Computed values

RPBE//rev-vdW-DF2 run on Ir(CH3C(O)CHC(CH2)O)(C2H4)2* → Ir(C2H4)2* + CH3C(O)CHC(CH2)O* on Ir(100) (remark: this method puts whole depositions too far uphill; a bond is so stretched that an adsorbate may be little more than its pieces) finished: surface reaction energy ΔE, each adsorbate in its own cell = -0.58 eV
rev-vdW-DF2 run on adsorbed SiHI2 on a NiSi(111) surface terminated by nickel and silicon and already carrying 1.9 acetylacetonate ligands per square nanometer, 1.54 nm² cell, acac: acetylacetonate (remark: this method missed its lab check on clean surfaces; an adsorbed state may be short-lived; the clean surface's cell may differ in width) finished: change in adsorption energy relative to the clean surface (positive = weaker binding) = 0.29 eV
r2SCAN+rVV10 on r2SCAN geometries run on added Ca atom in a-Si:H (H content 10 at.%), charge state +2, averaged over cells (remark: not checked against measurements; a learned potential made the glass; a saddle is unconfirmed; a lower path may be missing) finished: diffusion barrier for 10 Å of travel starting at the global-minimum site = 2.32 eV
harmonic transition-state theory on r2SCAN+rVV10//rev-vdW-DF2 run on reaction AlH2(iPr-amd)* → AlH(iPr-amd)* + H* on Al/Cu-terminated θ-CuAl2(101), iPr-amd: N,N'-diisopropylacetamidinate (remark: the same calculation in rev-vdW-DF2 missed its lab check on barriers) finished: log10 k_fwd (s⁻¹) at 200 °C = 10.7, log10 k_fwd (s⁻¹) at 300 °C = 11.2, log10 k_fwd (s⁻¹) at 400 °C = 11.5, log10 of the reverse rate coefficient in s⁻¹ per surface site at 300 °C, for unit coverages of the reacting species = 8.2, log10 of the reactive sticking coefficient at 300 °C = 0.0
TASK run on Si dangling bond back-bonded to two C and one O near the SiO2/3C-SiC(001) interface, 0.8 Å into the 3C-SiC from interface 2 (remark: one site in one model; the same calculation in HSE06 failed its lab check) finished: Hubbard U of the defect level, U_eff, with q = 0 as the middle charge state = 1.08 eV
DFT-r2SCAN run on amorphous In-Zn oxide (In:Zn = 2:1), O atom (bonded to 3 In; 2.82 Å from the defect) at two interstitial H from a split H2 (charge 0; as one H on metal and a hydroxyl; the metals nearest to either H are Zn at 1.7 Å, In at 2.1 Å, In at 2.6 Å, In at 2.8 Å and In at 2.9 Å) (remark: such values missed their lab check; a learned potential made the glass) finished: C_Q(¹⁷O) = 5.11 MHz, EFG tensor asymmetry = 0.61
r2SCAN+rVV10 run on hydroxylated monoclinic ZrO2(-111), with 4.5 bridging OH per nm², reaction O-Ti(OiPr)3* + H2O → O-Ti(OH)(OiPr)2* + iPrOH (co-reactant's ligand exchange; following O-H* + Ti(OiPr)4 → O-Ti(OiPr)3* + iPrOH; the grafted Ti is bonded to two O of the surface), 1.33 nm² cell (remark: charges from the smooth valence density) finished: net charge on the reacting Ti atom from Bader analysis of the transition state = 2.29 e, net charge on the reacting H atom from Bader analysis of the transition state = 0.65 e
rev-vdW-DF2 run on Ru(acac)3 adsorbed on Al/Ru-terminated RuAl(110), acac: acetylacetonate (remark: this method missed its lab check on binding energies) finished: ΔG_ads (harmonic approximation, 200 °C, 10 Pa) = -2.23 eV, ΔG_ads (harmonic approximation, 300 °C, 10 Pa) = -1.85 eV, ΔG_ads (harmonic approximation, 400 °C, 10 Pa) = -1.47 eV
DFT-r2SCAN run on CMo2 (space group Pbcn, No. 60), potassium diffusion by exchange with a vacancy, Mo-site substitution plus Mo vacancy, a < c < b cell convention, element-rich limits at the elemental phases or spontaneous vacancy onset, ignoring other compounds (remark: this method missed its lab check; diffusion in real samples may be far faster) finished: activation energy of diffusion with equilibrium vacancies, Mo-rich = 4.60 eV, activation energy of diffusion with equilibrium vacancies, C-rich = 4.35 eV
transition-state theory with Eckart tunneling on ωB97M-V//ωB97X-D3(BJ) run on metathesis reaction SiHCl3 + Ga(CH3)3 → SiCl3CH3 + GaH(CH3)2 in the gas phase (remark: not checked against measurements) finished: common logarithm of the limiting high-pressure reaction probability per collision at 100 °C = -19.8, common logarithm of the limiting high-pressure reaction probability per collision at 200 °C = -16.9, common logarithm of the limiting high-pressure reaction probability per collision at 300 °C = -14.9, common logarithm of the limiting high-pressure reaction probability per collision at 400 °C = -13.6
DFT-r2SCAN run on amorphous In-Zn-O with In:Zn = 5:1, In atom (bonded to 6 O; 3.29 Å from the defect) at interstitial H (charge -1; as H on metal; nearest metals In at 1.9 Å, In at 2.0 Å, In at 2.9 Å, In at 3.1 Å and In at 3.3 Å) (remark: such values missed their lab check, which had only other elements; a learned potential made the glass; usually not the lowest form at this charge; includes a lasting rearrangement of the glass) finished: ¹¹⁵In nuclear quadrupole coupling constant (C_Q) = -129 MHz, EFG tensor asymmetry = 0.44
DFT-HSE06 run on m-HfO2, scandium-on-hafnium substitution neighboring a scandium-on-hafnium substitution, charge-state-specific ground-state geometry (remark: not checked against measurements) finished: V_rel (q = 0) = -0.3 Å^3, strain derivative of the formation energy in charge state 0 under tensile biaxial strain in the (001) plane = -26 meV/%, formation energy change per unit tensile strain under [100] uniaxial stress, defect charge 0 = -27 meV/%
a collision-limit estimate on r2SCAN-D4//PBE0-D3(BJ) run on gas-phase reaction Re(SiH3)(CO)5 → Re(CO)5 + SiH3 (remark: not checked against measurements) finished: log₁₀ of the upper-bound high-pressure-limit rate coefficient in s⁻¹ at 200 °C = -10.6, log₁₀ of the upper-bound high-pressure-limit rate coefficient in s⁻¹ at 300 °C = -5.6, log₁₀ of the upper-bound high-pressure-limit rate coefficient in s⁻¹ at 400 °C = -2.0
DFT-r2SCAN run on AlNi (space group Pm-3m, No. 221), shear plane (110), shear direction [001], constant isotropic confining pressure 4 GPa, all other stresses relaxed, stress and strain zeroed after pressurization (remark: past the first instability in r2SCAN) finished: strain normal to the shear plane at 21% shear strain = 6.2 %, strain normal to the shear plane at 24.5% shear strain = 7.8 %, strain normal to the shear plane at 28% shear strain = 9.4 %, strain normal to the shear plane at 31.5% shear strain = 10.9 %
r2SCAN+rVV10 on rev-vdW-DF2 geometries run on bare Co(0001), ordered monolayer of the carboxylic acid C12H25NO2 (R-COOH → RCOO* + ½ H2, R = 11-aminoundecyl), 4.76 molecules per nm², 1 per cell (remark: not checked against measurements; uncertain by about 0.2 μB) finished: change in the ferromagnetic slab's spin magnetic moment on monolayer formation = 0.2 μB per molecule
r2SCAN+rVV10 with spin–orbit coupling run on substitutional Pb on the Sn site in freestanding 1T-SnSe2 monolayer (remark: such values missed their lab check) finished: (0/−) defect level above the top of the valence band = 1.02 eV, (0/−) defect level below the bottom of the conduction band = 0.05 eV, defect level ε(0/-1) with respect to the vacuum level = -5.27 eV, (−/2−) defect level above the top of the valence band = 1.58 eV, (−/2−) defect level below the bottom of the conduction band = -0.50 eV, defect level ε(-1/-2) with respect to the vacuum level = -4.72 eV
r2SCAN+rVV10//rev-vdW-DF2 run on the reaction CH3CH2OH* → CH3CH2O* + H* on Ru(0001) precovered with 1.3 dmpd per nm², 1.59 nm² cell, dmpd: 2,4-dimethylpentadienyl (remark: not checked against measurements) finished: surface reaction energy ΔE, each adsorbate in its own cell = -0.74 eV
transition-state theory on HSE06-D3(BJ)//r2SCAN+rVV10 run on clean anatase TiO2(101), reaction AlCl3 → AlCl2* + Cl* (dissociative adsorption), calculated in a cell of 1.16 square nanometers (remark: r2SCAN+rVV10 missed its lab check on barriers) finished: base-10 logarithm of the forward reaction rate constant (s⁻¹) from the adsorbed complex at 100 °C = -0.3, base-10 logarithm of the forward reaction rate constant (s⁻¹) from the adsorbed complex at 200 °C = 2.4, base-10 logarithm of the forward reaction rate constant (s⁻¹) from the adsorbed complex at 300 °C = 4.2, base-10 logarithm of the forward reaction rate constant (s⁻¹) from the adsorbed complex at 400 °C = 5.4
DFT-HSE06 run on MgSe8Zn7 (space group F-43m, No. 216), niobium-on-zinc substitution, alloy with ordered site occupancy, 4b crystallographic site with 4 adjacent selenium atoms, 2.47 Å away on average (remark: a charge may not be stable) finished: most positive stable charge state = 3 e
r2SCAN+rVV10 run on freestanding corundum-type Al2O3 (α phase, R-3c) nanosheet with (0001) faces and a thickness of 7 cation layers, clean 2×2 slab cell, 1 In replacing Al per 78 Å² cell, dopants in the surface cation layer, indices w.r.t. the 4.8 × 4.8 × 13.0 Å cell (remark: not checked against measurements) finished: mean change on doping in the bond vectors of cation layer 1, counted from the face near the dopants = 0.07 Å, mean change on doping in the bond vectors of cation layer 2, counted from the face near the dopants = 0.03 Å, mean change on doping in the bond vectors of cation layer 3, counted from the face near the dopants = 0.01 Å, mean change on doping in the bond vectors of cation layer 4, counted from the face near the dopants = 0.00 Å, mean change on doping in the bond vectors of cation layer 5, counted from the face near the dopants = 0.00 Å, mean change on doping in the bond vectors of cation layer 6, counted from the face near the dopants = 0.00 Å
r2SCAN+rVV10 run on N adsorbed on a freestanding MoSe2 monolayer, surface coverage 0.66 /nm² (remark: not checked against measurements; at best metastable, as a reacted form is lower in r2SCAN+rVV10) finished: binding energy to the surface (negative if bound) = -1.88 eV, adsorption energy with respect to 1/2 N2(g) = 2.91 eV
harmonic transition-state theory on RPBE//rev-vdW-DF2 run on dissociation of adsorbed SiH4 into adsorbed SiH3 and H on the Si-terminated C54-TiSi2(111) surface precovered with 10.3 CH3/nm², 1.36 nm² of surface per periodic cell (remark: the surface itself rearranges; the layer has a lower arrangement that the search missed; may include a further rebuilding of the surface; the reactant is unbound in this method, so this means little) finished: log10 k_fwd (s⁻¹) at 200 °C = -3.7, log10 k_fwd (s⁻¹) at 300 °C = -1.3, log10 k_fwd (s⁻¹) at 400 °C = 0.3
LAK on r2SCAN geometries run on cubic BN (F-43m) with Se at 1.56% of the N positions and a dopant density of 1.3 × 10²¹ /cm³, without spin-orbit coupling, periodic arrangement of neutral dopant atoms, undoped bulk r2SCAN cell dimensions (remark: not checked against measurements) finished: EF − EC = 0.422 eV
HSE06-D3//r2SCAN+rVV10 run on acetylacetone (enol) adsorbed on AlN(0001), with OH on three in four of the top Al atoms and H2O on the rest, associative (non-dissociative) adsorption at 1.00 nm⁻² (remark: not checked against measurements; the slab has an unscreened polarization field; the surface is metastable, as it has a lower form) finished: binding energy to the surface (negative if bound) = -0.66 eV